PET-OMAD-S (machine-learned potential) run on B4AsP3 (Cm) finished: speed of sound (longitudinal, polycrystalline) = 9.406 km/s, polycrystalline transverse sound velocity = 5.897 km/s, elastic Debye temperature θ_D = 843.0 K